Simulation summary

When Cr on Ge's site in rutile GeO2 [P42/mnm] (charge +1, spin 1/2, about D2h symmetry, nucleus: Ge with 6 O at 1.86 to 1.92 Å, 3.44 Å from the atom with the most spin, mean of 4 alike) is calculated with PBEsol on HSE06 geometries, the nuclear quadrupole coupling constant C_Q of ⁷³Ge is 14.8 MHz and the N↑ − N↓ in the atom's Voronoi cell is 0.001 electrons.